## cleavage of the SbHF–H bond in gas-phase SbH2F
ωB97M-V//ωB97X-D3(BJ) results
remark: not checked against measurements
bond cleavage energy at 0 K: 2.72 eV

## dmbd adsorbed on Ru(10-15), dmbd: 2,3-dimethylbutadiene
rev-vdW-DF2 results
smallest bond length between C of the adsorbate and Ru of the surface: 2.13 Å
longest C-C bond length in the adsorbate: 1.52 Å